First-principles data

vdW-DF2 predicts that WF6 adsorbed on bare TaC(100) (coverage 0.78 per nm², intact) has a min. d(W–C), adsorbate W to surface C of 2.09 Å.